rhombohedral barium strontium oxide BaSrO<sub>2</sub> (R-3m)
functional: PET-OMat-S+D3(BJ) (machine-learned potential)
mean atomic volume: 19.3 A^3/atom

orthorhombic MoSe<sub>3</sub>TeW (Pmn2<sub>1</sub>), sheet, 1 layer
functional: rev-vdW-DF2
directional harmonic mean hole mass ⟨1/m<sub>h</sub>*⟩⁻¹: 0.603 m0

tetragonal titanium tungsten tantalum carbide TiWTaC<sub>3</sub> (I4mm), substitutional Zr on the Ta site, 1 in 5
functional: PET-OMAD-S (machine-learned potential)
substitutional energy: -0.50 eV

orthorhombic Ta-Pt-Al compound TaPtAl<sub>2</sub> (Pmc2<sub>1</sub>), (010) surface plane, 5.7 Å film
functional: PBEsol
E<sub>vac</sub> − E<sub>F</sub>: 4.02 eV